MACE-MPA-0 (machine-learned potential) run on PtPd2NiSi4 (space group Pm), +0.75% uniaxial strain along [010] finished: energy relative to the unstrained structure = 0.193 meV atom⁻¹, uniaxial tensile stress (negative in compression) = 0.587 GPa
GFN1-xTB (tight binding) run on ordered Sn0.25Ge0.75 (space group R3m), -2% uniaxial strain along [0001] finished: energy relative to the unstrained structure = 2.969 meV atom⁻¹, uniaxial tensile stress (negative in compression) = -1.785 GPa